Computed values

When Ba2AlSn2F11 (space group P3_2) is calculated with r2SCAN, the net moment is 0.00 μB per atom.

We ran r2SCAN on SrBi2O6 (space group P-31m) and found that its electronic permittivity by r2SCAN is 4.05.

When LaWN3 (space group R3c) is calculated with HSE06+D3, the net moment is 0.00 μB per atom.

When the (213) surface of In2PbSe (space group I-42d) is calculated with r2SCAN+rVV10, the surface energy is 0.47 J/m².

We ran phonons at Γ and the response to a field (r2SCAN) on ordered MgTe0.25Se0.5S0.25 (space group Pmn2_1) (temperature: 600, bands: hse06, carriers: holes, doping: 19) and found that its static permittivity, as AMSET was given it is 7.0 and its polar phonon's effective energy is 42 meV.

When BeHgSn2As4 (space group I-42m) is calculated with r2SCAN+rVV10, the energy of formation is -0.14 eV per atom.

When MgO (space group F-43m) is calculated with r2SCAN+rVV10, the density is 2.83 g/cm³, the energy above competing phases is 171 meV/atom and the cohesive energy is 5.19 eV/atom. In the lab, MgO (Fm-3m) shows a cohesive energy of 998.57 kJ/mol (298 K). In the lab, MgO (periclase, cubic, Fm-3m) shows a density of 3.6 g/cm³.

When dimorphite (As4S3) is calculated with r2SCAN+rVV10, the net moment is 0.00 μB per atom.

When Ni3Sn7(211) (space group Im-3m) (spin-paired calculation) is calculated with r2SCAN, the surface energy is 0.34 J/m².

When MnFeGa (space group P4/mmm) (double counting: fixed, bands: r2scan, kelvin: 600, wavelength: 5000) is calculated with r2SCAN+DMFT at 600 K with a fixed double counting, paramagnetic, from the conductivity under 0.5 eV, the plasma energy of the conductivity under 0.5 eV by DMFT is 4.01 eV.

When the (105) surface of LaOsGe3 (space group I4mm) is calculated with r2SCAN, the surface energy is 1.34 J/m².

We ran phonons at Γ and the response to a field (r2SCAN) on ordered In0.75Al0.25P (space group P-43m) and found that its static permittivity, as AMSET was given it is 11.7 and its polar phonon's effective energy is 43 meV.

When Ca3Ga3N5 (space group P-1) is calculated with HSE06, with r2SCAN's spin-orbit correction, the computed band gap in the photodiode is 2.92 eV.

When ScSi2 (space group Cmcm) is calculated with r2SCAN, the computed band gap is 0.00 eV.

We ran Boltzmann equation in r2SCAN, with Zn's mass set to 24.3 on clinopyroxene CaZnGe2O6 (space group C2/c) (temperature: 300, mass of: Zn, mass: 24.3) and found that its share of the lattice thermal conductivity that is tunnelling between modes at 300 K by the Boltzmann equation in r2SCAN, with one element's mass changed is 12.65 %, its share of the heat-carrying phonons' scattering that is by four-phonon collisions at 300 K by the Boltzmann equation in r2SCAN, with one element's mass changed is 7.6 %, its free path beyond which half of the heat is carried at 300 K by the Boltzmann equation in r2SCAN, with one element's mass changed is 20.1 nm, its lattice thermal conductivity along a at 300 K by the Boltzmann equation in r2SCAN, with one element's mass changed is 4.10 W/(m K), its lattice thermal conductivity along b at 300 K by the Boltzmann equation in r2SCAN, with one element's mass changed is 3.32 W/(m K) and its lattice thermal conductivity along c at 300 K by the Boltzmann equation in r2SCAN, with one element's mass changed is 5.71 W/(m K).

When SrSn(PO4)2 (space group C2/c) is calculated with Boltzmann equation in the hybrid HSE06, the share of the lattice thermal conductivity that is tunnelling between modes at 300 K by the Boltzmann equation in HSE06 is 13.15 %, the ratio of the best direction's lattice thermal conductivity to the worst's at 300 K by the Boltzmann equation in HSE06 is 1.85, the lattice thermal conductivity in its worst direction at 300 K by the Boltzmann equation in HSE06 is 1.81 W/(m K), the mean width of the phonons, as a share of their frequency, at 300 K by the Boltzmann equation in HSE06 is 2.59 % and the mean lattice thermal conductivity in HSE06 at 300 K is 2.58 W/(m K).